DFT results

Task: estimate the PBE result for Ge3Sn (space group P-4m2) (+2.4% uniaxial deformation along [110]).
Answer: average volume per atom 27.2 Å^3/atom